Simulation summary

* amorphous InGaZnO4, In atom (with a share of the trapped electrons; neighbours O at 2.06, 2.22, 2.23, 2.29 and 2.53 Å; nearest metal In at 2.82 Å; 2.01 Å from the defect) at an O vacancy (charge 0; the missing O was bonded to 3 In and 1 Ga; nearest metals In at 1.9 Å, In at 2.0 Å, In at 2.5 Å, Ga at 2.5 Å and Ga at 2.9 Å): r2SCAN (remark: such values missed their lab check, which had only other elements; a learned potential made the glass) quadrupole coupling C_Q of ¹¹⁵In 160 MHz, field-gradient asymmetry η 0.86